DFT results

With mBEEF, we obtain for rhombohedral ZnCuPdLa [R3m] (remark: doubtful: it includes the strain energy of another functional's geometry) a formation energy of -0.55 eV atom⁻¹.
Calculations on triclinic Sn4Ge10SiC [P1] with TM (remark: doubtful: it includes the strain energy of another functional's geometry) yield a formation energy of 0.17 eV atom⁻¹.
With TPSS, we obtain for tetragonal Cr4Ta3Hf [P4/mmm] (remark: doubtful: it includes the strain energy of another functional's geometry) a formation energy of 0.06 eV atom⁻¹.
With mBEEF, we obtain for monoclinic Cu7Au3 [C2/m] (remark: doubtful: it includes the strain energy of another functional's geometry) a formation energy of -0.08 eV atom⁻¹.
With r2SCAN, we obtain for tetragonal Au3RhTiHf [P4mm] a formation energy of -0.66 eV atom⁻¹.
Calculations on Ta5Ni [Cmmm] with SCAN (remark: doubtful: it includes the strain energy of another functional's geometry) yield a formation energy of -0.01 eV atom⁻¹.
Calculations on CrTi3C2N2 [P3m1] with WC (remark: doubtful: it includes the strain energy of another functional's geometry) yield a formation energy of -0.80 eV atom⁻¹.
With SevenNet-0 (machine-learned potential), we obtain for triclinic Al4Zn4CaSrN8 [P1] a formation energy of -0.79 eV atom⁻¹.
Calculations on cubic Ir3Ge [Pm-3m] with r2SCAN yield a formation energy of 0.08 eV atom⁻¹.
Calculations on trigonal Nb10Ge7 [P-31m] with r2SCAN yield a formation energy of -0.52 eV atom⁻¹.
With r2SCAN, we obtain for tetragonal Cd2Co2Ir2ZrHf [P-4m2] a formation energy of -0.29 eV atom⁻¹.
With r2SCAN, we obtain for orthorhombic Ni5Ge [Cmme] (ferromagnetic order) a formation energy of -0.13 eV atom⁻¹.
Calculations on triclinic Bi2Y4Se9 [P-1] with rev-vdW-DF2 yield a formation energy of -1.37 eV atom⁻¹.
With r2SCAN, we obtain for tetragonal Ba9Ge4O [I4/m] a formation energy of -0.93 eV atom⁻¹.
In the lab, Li2SiO3 (Cmc21) shows a formation enthalpy of -381.2 kcal/mol, or -2.755 eV/atom (single crystal, 298 K). With PBEsol, we obtain for orthorhombic Li2SiO3 [Cmc2_1] a formation energy of -2.62 eV atom⁻¹.
Calculations on orthorhombic HfLuNO2 [Imma] with WC (remark: doubtful: it includes the strain energy of another functional's geometry) yield a formation energy of -2.72 eV atom⁻¹.